Calculated properties

Within HSE06, a substitutional Ni impurity at the Sn site (NiSn) in tetragonal rutile SnO2 (charge -2, spin 1, about D2h symmetry) is found to have a net spin on all the Ni atoms of 1.77 electrons, a net spin on all the O atoms of 0.22 electrons and a net spin on all the Sn atoms of 0.02 electrons.